TiSiSb, (100) film, about 9 Å thick (on the ordered crystal's own axes), with V for the outermost Ti by DFT-r2SCAN → density of states within about 0.2 eV of the Fermi level 0.572 states/eV per atom, spin polarisation near the Fermi level -7.67 %, largest spin moment on one atom 1.619 μB
K2BF6 (Cm), (010) face, 7.8 Å thick by r2SCAN+rVV10 → surface energy 0.3 J/m²
ZrSn3Se8 (P-1), chromium on the tin site (site 1 of 2), 1-in-6 replacement by DFT-r2SCAN (remark: doubtful: the moment doesn't fit the electron count, so bands are partly filled on this k-mesh) → net spin moment of the cell 2.537 μB, largest spin moment on one atom 2.971 μB
KBa3Nb4O12 (P4/mmm), Cl substituting for O (site 3 of 3), 1 in 24 by WC (remark: doubtful: it includes the strain energy of another functional's geometry) → substitution energy 4.3 eV
Ag5Al (Pmmn), zinc on the aluminum site, 1-in-4 replacement by DFT-r2SCAN (remark: doubtful: the k-mesh, or the interpolation on it, may be too coarse) → lattice constant a 4.114 Å, lattice constant b 8.550 Å, lattice constant c 5.748 Å
MoSi2-type Au2Al, (101) face, 6.2 Å thick by DFT-r2SCAN → work function 4.6 eV
Mg2Pd3As2 (C2/m) by mTASK → density of states within about 0.2 eV of the Fermi level 0.344 states/eV per atom
MgY2 (Cmcm), (001) surface, 8.1 Å film by r2SCAN+D3(BJ)-ATM → surface energy 1.1 J/m²
LaPt3Al2 (Cmcm) by DFT-PBEsol → density of states within about 0.4 eV of the Fermi level 0.451 states/eV per atom
double perovskite MgLa2GeO6, niobium on the lanthanum site, 1-in-8 replacement by OFR2 → computed widest gap near the Fermi level 2.998 eV, computed gap between filled and empty levels 0.425 eV
Sr4RuFe3O12 (P4/mmm), neutral ruthenium-on-iron antisite defect (site 1 of 3), supercell size: 40 atoms by DFT-r2SCAN → mean outward shift of the defect site's first shell of neighbours 0.036 Å, largest shift of a host atom 0.059 Å
Ba2LaTaO6 (C2/m), lead on the tantalum site, 1-in-4 replacement by optB88-vdW → net spin moment of the cell 1 μB, largest spin moment on one atom 0.121 μB
IrSe2 (Pnma), indium on the iridium site (site 2 of 2), 1-in-16 replacement by DFT-HSE06 → computed widest gap near the Fermi level 0.787 eV, computed gap between filled and empty levels 0.787 eV [experimental value: undoped IrSe2 (Pnma): optical gap 1.0 eV (300 K, direct, approximate)]
CsNiC2N2Br (I4/mmm), neutral vacant nitrogen site, supercell size: 28 atoms by BEEF-vdW → net spin moment of the cell 4.938 μB, largest spin moment on one atom 1.501 μB
TiRu6Al5 (I4/mmm), neutral aluminum-on-ruthenium antisite defect (next to 6 Al and 2 Ti), 24-atom cell, μi = μi(pure element) by PET-MAD-S 1.6 (machine-learned potential) → formation energy 0.1 eV
antifluorite Na2Se, sulfur on the selenium site, 1-in-8 replacement by DD-r2SCANH → computed widest gap near the Fermi level 4.058 eV, computed gap between filled and empty levels 4.058 eV
CaAg2GaS4 (I-42m), (100) surface, 16.9 Å film by DFT-HSE06 → computed band gap 0.0 eV
V3Ru2Ga2 (R-3m), (10-11) surface, 10.7 Å film by DFT-r2SCAN → work function 4.6 eV
Ni3C (P6_322) by DFT-r2SCAN → lattice constant a 4.538 Å, lattice constant c 4.285 Å
rock-salt ScAs (Fm-3m), (001) surface, 10.8 Å film by SOGGA → surface energy 0.8 J/m²
Sc2Fe3Si (P63/mmc), (10-10) surface, 12.7 Å film by DFT-r2SCAN (remark: doubtful) → surface energy 1.9 J/m²
In4GaAl2As7 (Cm), neutral vacant arsenic site (site 1 of 7), supercell size: 42 atoms by DFT-r2SCAN → computed widest gap near the Fermi level 0.514 eV, computed gap between filled and empty levels 0.000 eV
Mg5Rh4Pd (P4/mmm) by PET-OMAD-S (machine-learned potential) → lowest optical phonon at the zone centre (negative if imaginary) 68.13 cm⁻¹
ScTi2N3 (Immm), (010) surface, 8.6 Å film by DFT (LDA) → density of states within about 0.2 eV of the Fermi level 0.342 states/eV per atom
TaPt2 (I4/mmm), (110) surface, 4.8 Å film by AM05 → density of states within about 0.2 eV of the Fermi level 0.666 states/eV per atom
Zr3TiSi4O16 (C2) by DFT-r2SCAN → hole mass (harmonic mean over directions) 1.576 m_e, energy of mixing from ZrSiO4 and TiSiO4 in the I41/a structure 13.33 meV/atom
ScZrN2 (R-3m) by DFT-PBEsol → volume 11 Å³ per atom
kesterite-type Cu2ZnGeTe4, scandium on the copper site (site 2 of 2), 1-in-8 replacement by DFT-r2SCAN → substitution energy -1.2 eV
MgCd2Hf3N6 (P31m) by N12-SX (remark: doubtful: it includes the strain energy of another functional's geometry) → energy of mixing from MgHfN2 and CdHfN2 in the P3m1 structure -0.088 meV/atom
In3GaAl2N6 (C2) by TASK → computed widest gap near the Fermi level 2.035 eV, computed gap between filled and empty levels 2.035 eV
InAl4As2Sb3 (Cm) by mTASK → computed band gap 1.0 eV
TiNbMo4 (Cmmm) by PET-OMat-S (machine-learned potential) → bulk modulus 210 GPa